## ilmenite-type MnNiO₃, (0001) biaxial strain, ε_∥ = -3%, ε_⊥ = 0
r²SCAN results
largest atomic spin magnetic moment: 2.447 Bohr magnetons
energy relative to the unstrained structure: 29.78 meV per atom
mean biaxial stress (tension positive): -18.23 GPa
lab value: unstrained MnNiO3 (R-3): ordered moment 2.2 μB (for Mn, neutron diffraction)